{"formula": "AlGe2TaO6", "sg": "Fm-3m", "xc": "LDA", "V/N [A^3/atom]": 11.0}
{"formula": "ScGaN2", "sg": "P4/mmm", "xc": "HSE06", "computed electronic band gap [eV]": 0.58}
{"formula": "WSeTe", "case": "2D form", "xc": "HSEsol", "computed minimum vertical band gap [eV]": 2.020}
{"formula": "Zr3Ge3N8", "sg": "R-3m", "xc": "LDA", "remark": "doubtful: it includes the strain energy of another functional's geometry", "E_form [eV atom⁻¹]": -0.91}
{"formula": "Al5InGa2Sb2As6", "sg": "Pm", "xc": "PBEsol", "computed minimum vertical band gap [eV]": 0.604}
{"formula": "GeSi3", "sg": "P3m1", "case": "(10-10) in-plane biaxial strain of -1%", "xc": "r2SCAN", "computed electronic band gap [eV]": 0.35}
{"formula": "Zn4InMnO7", "sg": "P6_3/mmc", "xc": "PBE+U", "lattice parameter a [Å]": 3.372, "lattice constant c [Å]": 32.88}
{"formula": "Ni3Pd", "sg": "C2/m", "xc": "WC", "density of states within about 0.2 eV of the Fermi energy [states/eV per atom]": 1.565, "electron spin polarization in an energy window around E_F [%]": -78.64, "maximum local spin moment [μB]": 0.746}